1. (10-14) surface of NiCl2, ligand transfer Cl* + Hdmae → dmae* + HCl (dmae = 2-dimethylaminoethoxide), which hands dmae to a top Ni atom (originally bonded to 5 Cl), 1.44 nm² surface cell: r²SCAN+rVV10 (remark: the product has a lower form) bond distance of the new O–Ni bond in the final state 1.97 Å